Simulation summary

ordered InP0.6As0.4 [No. 8], Pb substituting for In (site 3 of 3), sublattice concentration 1/15; PET-OMat-S (machine-learned potential); substitutional energy 1.1 eV
ordered ZnSn0.5Si0.5O3 [No. 146]; rigid-ion Morse (force field); K_0 218 GPa
ScGe2SbTe5 [P3m1], neutral Te vacancy (next to 3 Sb), 36-atom cell, from the pure elements; PBE+rVV10L (remark: doubtful: it includes the strain energy of another functional's geometry); energy of formation 1.9 eV
AgBiSCl2 [No. 63]; PBE0@PBE; calculated minimum direct band gap 2.904 eV
GaIn6P7 [No. 160], neutral P monovacancy (site 2 of 7), 42-atom simulation cell, with respect to the elemental phases; PET-OMat-S (machine-learned potential); energy of formation 2.1 eV
ordered Si0.25Ge0.75C [No. 215]; r2SCAN+D3(BJ); volume 11 Å3/atom
Sc3InN4 [R-3m]; PET-OMat-S (machine-learned potential); volume 12 Å3/atom
GaAlO3 [No. 148], Zn substituting for Al, 12.5% Zn doping; PBE; total magnetization of the cell 1 μB; largest atomic spin magnetic moment 0.114 μB
hexagonal lanthana; TPSS; calculated minimum direct band gap 4.114 eV; vs lab value: La2O3 (C-form, Ia-3): optical gap = 5.6 eV (film, onset of strong absorption, UV absorption edge)
NiCuIn [No. 156], (11-20) surface, 4.3 Å thin film; PBE; workfunction 4.4 eV
α-cesium hydrogen difluoride, neutral H monovacancy, simulation box of 32 atoms; PBE0@PBE (remark: doubtful); calculated largest gap near E_F 5.085 eV
Si3CSn2 [No. 156]; PBEsol; lattice constant a 3.857 angstrom; lattice constant c 9.638 angstrom
ordered TiPtGe0.5Si0.5 [No. 160], (11-20) surface, 8.3 Å thin film; PBE; ionization potential 4.1 eV
ordered Cd0.5Zn0.5Te [No. 160]; LDA; lattice constant a 4.395 angstrom; lattice constant c 21.49 angstrom; calculated density 6.001 g/cm3; mean nearest-neighbour distance 2.644 angstrom; average distance from Te to its 4 nearest neighbors 2.692 angstrom
SnSi3 [P3m1], neutral Sn vacancy, 36-atom cell; HSE06; largest atomic spin magnetic moment 0.000 μB
YSc2InN4 [No. 119], (100) surface, 6.9 Å thin film; r2SCAN; surface formation energy 1.1 J/m²
ordered PtGe0.5Si0.5 [No. 31]; rev-vdW-DF2; calculated energy band gap 0.0 eV
Ga3Al3As3Sb2P [No. 157]; LDA; calculated energy band gap 0.9 eV
Pb6S5Se [P-3m1], (10-10) surface, 7.4 Å film; HSE06@PBE; calculated energy band gap 1.5 eV
Be2Zn3SeSTe3 [No. 6]; GLLB-SC; CBM effective mass 0.18 m₀
diamond-cubic Ge [Fd-3m], (311) surface, 3.5 Å film, hydrogen-capped; PBEsol; conduction band minimum below the vacuum level 3.0 eV
MgSn5O6 [No. 6], 2D form, 2-layer slab; revTPSS; CBM effective mass 0.58 m₀
ordered In0.5Ga0.5O [No. 156], 2D form, 1 layer thick; MACE-MPA-0 (machine-learned potential) (remark: doubtful: it includes the strain energy of another functional's geometry); ΔE_f -1.4 eV/atom
ZnLa2TiO6 [No. 148], neutral O monovacancy, 30-atom simulation cell, with respect to the elemental phases; MACE-MPA-0 (machine-learned potential); energy of formation 5.3 eV
Sc2Ge2S5 [No. 164], 2D form, 1 layer thick; LDA; conduction band minimum below the vacuum level 5.3 eV
Mg3SbBi [No. 156], neutral interstitial O, referenced to the elemental phases, 45 atoms per supercell, biaxial ε_∥ = -0.8% in (0001); PBE (remark: doubtful: it includes the strain energy of another functional's geometry); energy of formation -3.2 eV
α-silicon nitride, neutral N monovacancy (site 4 of 4), simulation box of 28 atoms; LDA; mean outward relaxation of the nearest neighbours around the defect -0.086 angstrom; largest atomic shift in the host crystal 0.086 angstrom
SnGe [P63/mmc], (11-20) surface, 8.2 Å film; LDA; workfunction 4.5 eV
ordered AlP0.2As0.6Sb0.2 [No. 44], (010) surface, 8.2 Å thin film; PBEsol (remark: doubtful: it includes the strain energy of another functional's geometry); surface formation energy 0.8 J/m²
Hf3ScN4 [No. 221]; PBEsol (remark: doubtful); density of electronic states g(E) within roughly 0.4 eV on either side of the Fermi level 0.258 states/eV per atom
Al2SeS, neutral S vacancy in a sheet, 36-atom cell; PBEsol; conduction band minimum below the vacuum level 4.4 eV
Pt3SeS5, sheet; PET-MAD-S 1.6 (machine-learned potential); ΔE_f -0.5 eV/atom